Calculations on an In atom (bonded to 5 O; 3.62 Å from the defect) at interstitial H (charge -1; as H on metal; nearest metals In at 1.7 Å, In at 2.0 Å, Ga at 2.6 Å, Ga at 2.7 Å and Ga at 3.5 Å) in amorphous phase of In-Ga-Zn-O with 3:2:1 cation stoichiometry with r²SCAN (remark: not checked against measurements; a learned potential made the glass; usually not the lowest form at this charge; without the cell's charged background, about 0.2 eV higher per unit of positive charge; with the core hole its sign may differ) yield a ΔEB(In 1s, initial state) with respect to the pristine-film In average of 0.31 eV and an In 1s binding energy shift in the initial-state approximation, relative to the same atom without the defect of -0.19 eV. Calculations on an In atom (bonded to 6 O; 2.78 Å from the defect) at interstitial H (charge -1; as a hydroxyl; nearest metals In at 2.6 Å, In at 2.7 Å, In at 2.8 Å, In at 2.9 Å and In at 3.1 Å) in amorphous In-Ga oxide (In:Ga = 3:1) with r²SCAN (remark: not checked against measurements; a learned potential made the glass; it may ionize in a larger cell; metals trap two of the electrons, and in HSE06 such forms are almost never as stable as charge +1; without the cell's charged background, about 0.2 eV higher per unit of positive charge; with the core hole its sign may differ) yield a ΔEB(In 1s, initial state) with respect to the pristine-film In average of 0.22 eV and an In 1s binding energy shift in the initial-state approximation, relative to the same atom without the defect of 0.15 eV. With r²SCAN, we obtain for an In atom (with a share of the trapped electrons; neighbours O at 2.15, 2.29, 2.32 and 2.40 Å; nearest metal Zn at 2.73 Å; 2.06 Å from the defect) at an O vacancy (charge 0; the missing O was bonded to 2 In, 1 Ga and 1 Zn; nearest metals In at 2.1 Å, Zn at 2.2 Å, In at 2.3 Å, Ga at 2.4 Å and Zn at 3.3 Å) in InGaZnO4 with an amorphous structure (remark: not checked against measurements; a learned potential made the glass; with the core hole its sign may differ) a ΔEB(In 1s, initial state) with respect to the pristine-film In average of 0.23 eV and an In 1s binding energy shift in the initial-state approximation, relative to the same atom without the defect of -0.15 eV. With r²SCAN, we obtain for an In atom (bonded to 4 O; 3.27 Å from the defect) at an O vacancy (charge +2; the missing O was bonded to 3 In; nearest metals In at 2.2 Å, In at 2.4 Å, In at 2.6 Å, In at 3.2 Å and Zn at 3.3 Å) in indium zinc oxide (amorphous, 2 In per 1 Zn) (remark: not checked against measurements; a learned potential made the glass; without the cell's charged background, about 0.2 eV higher per unit of positive charge; with the core hole its sign may differ) a ΔEB(In 1s, initial state) with respect to the pristine-film In average of 0.53 eV and an In 1s binding energy shift in the initial-state approximation, relative to the same atom without the defect of 0.14 eV. With r²SCAN, we obtain for an In atom (with a share of the trapped electrons; neighbours O at 2.08, 2.19, 2.20 and 2.34 Å; nearest metal In at 2.81 Å; 2.25 Å from the defect) at an O vacancy (charge 0; the missing O was bonded to 4 In; nearest metals In at 2.2 Å, In at 2.2 Å, In at 2.4 Å, In at 2.4 Å and In at 3.1 Å) in amorphous In-Ga-Zn oxide (In:Ga:Zn = 4:2:3) (remark: not checked against measurements; a learned potential made the glass; with the core hole its sign may differ) a ΔEB(In 1s, initial state) with respect to the pristine-film In average of 0.65 eV and an In 1s binding energy shift in the initial-state approximation, relative to the same atom without the defect of 0.42 eV. Calculations on an In atom (neighbours O at 2.07, 2.07, 2.13, 2.17 and 2.20 Å; nearest metal In at 3.13 Å) in amorphous In-Ga-Zn oxide (In:Ga:Zn = 10:1:1) (defect-free, quenched sample 2) with r²SCAN (remark: not checked against measurements; a learned potential made the glass) yield a ΔEB(In 1s, initial state) with respect to the pristine-film In average of 0.23 eV. Calculations on an In atom (bonded to 5 O; to 6 O without the defect; 3.68 Å from the defect) at an O vacancy holding two H (charge +2; as one H on metal and a hydroxyl; the missing O was bonded to 1 In, 1 Ga and 1 Zn; nearest metals Ga at 1.8 Å, Zn at 2.1 Å, In at 2.1 Å, Ga at 3.0 Å and Zn at 3.6 Å) in amorphous In-Ga-Zn oxide (In:Ga:Zn = 2:1:1) with r²SCAN (remark: not checked against measurements; a learned potential made the glass; includes a lasting rearrangement of the glass; without the cell's charged background, about 0.2 eV higher per unit of positive charge; with the core hole its sign may differ) yield a ΔEB(In 1s, initial state) with respect to the pristine-film In average of 0.34 eV and an In 1s binding energy shift in the initial-state approximation, relative to the same atom without the defect of 0.18 eV. Calculations on an In atom (bonded to 6 O; to 5 O without the defect; 3.40 Å from the defect) at an O vacancy holding two H (charge 0; as two H on metals; the missing O was bonded to 1 In, 1 Ga and 2 Zn; nearest metals Ga at 1.9 Å, Zn at 2.1 Å, Zn at 2.1 Å, In at 2.4 Å and Zn at 3.3 Å) in amorphous phase of In-Ga-Zn-O with 2:1:3 cation stoichiometry with r²SCAN (remark: not checked against measurements; a learned potential made the glass; with the core hole its sign may differ) yield a ΔEB(In 1s, initial state) with respect to the pristine-film In average of 0.07 eV and an In 1s binding energy shift in the initial-state approximation, relative to the same atom without the defect of 0.05 eV.